Simulation summary

- RuFeV2Sb2 (Pm, monoclinic): r2SCAN nearest-neighbour bond length d(V–Fe) 2.48 angstrom, nearest-neighbour bond length d(Fe–Sb) 2.51 angstrom, nearest-neighbour bond length d(V–Ru) 2.56 angstrom, nearest-neighbour bond length d(Ru–Sb) 2.59 angstrom
- IrRhCaO6 (P-31c, trigonal): r2SCAN net magnetization 0.00 μ_B/atom
- Zr3Ga (Pm-3m): r2SCAN main component Vzz of the EFG tensor at Zr -0.66 ×10²¹ V/m², asymmetry parameter η of the Zr EFG tensor 0.00, Zr quadrupolar coupling constant CQ (absolute value) 2.79 MHz, max. NQR freq. (Zr) 0.837 MHz, main component Vzz of the EFG tensor at Ga 0.00 ×10²¹ V/m²
- NbLiRb2S4 (Fddd, orthorhombic): r2SCAN+rVV10 electron effective mass me* along the a direction 0.96 m₀, electron effective mass along [010] 1.9 m₀, c-axis electron effective mass 4.1 m₀
- SnAuNd (P63mc, hexagonal): r2SCAN single-crystal elastic constant C11 150 GPa, single-crystal elastic constant C12 73.4 GPa, single-crystal elastic constant C13 51.5 GPa, single-crystal elastic constant C33 104 GPa, single-crystal elastic constant C44 54.2 GPa
- HfCuFrSe3 (P21/m, monoclinic): r2SCAN+rVV10 average Bader charge of Fr 0.81 e, average Bader charge of Cu 0.34 e, average Bader charge of Hf 2.08 e, average Bader charge of Se -1.08 e
- Ti6FeTe2 (P-62m): r2SCAN (remark: metallic, and in good metals electrons carry most of the heat) B/G ratio 1.89, longitudinal acoustic velocity 5.65 km/s, transverse sound velocity 3.15 km/s, mean acoustic wave velocity 3.50 km/s, Debye temperature 403 K, minimum lattice thermal conductivity 0.99 W/(m·K)
- C6H8MnN2O4S (Cmcm, orthorhombic): r2SCAN+rVV10 shifted to the HSE06 gap refractive index n along [100] at λ = 589 nm 1.86, refractive index along the b axis at 589 nm 1.73, c-axis refractive index at 589 nm 1.89
- GaIn3Y4 (P4/mmm, tetragonal): r2SCAN reflectance at 450 nm 63 %, reflectance at 550 nm 60 %, reflectance at 633 nm 60 %, reflectance at 650 nm 60 %
- Ga2ZnTa (P4/mmm, tetragonal): r2SCAN n(Ta 5d) per atom summed over filled states 4.5, Ta 5d-band center vs. EF (occupied states) -3.18 eV, n(Zn 3d) per atom summed over filled states 9.9, Zn 3d-band center vs. EF (occupied states) -8.36 eV, n(Ga 4s) per atom summed over filled states 1.1, Ga 4s-band center vs. EF (occupied states) -7.85 eV
- C12H12MnN10O2 (P21/c, monoclinic): r2SCAN+rVV10 conduction-band effective mass at 4° from the a axis 1.9 m₀, electron effective mass along [010] 3.3 m₀, conduction-band effective mass at 4° from the normal to the (001) plane 6.1 m₀
- Ti2HfLi6N6 (P-3, trigonal): r2SCAN + SOC valence-band spin-splitting energy 0.00 meV, spin-splitting coefficient αVB 0.00 eV Å, conduction-band spin splitting 0.00 meV, conduction-band spin-splitting coefficient α 0.00 eV Å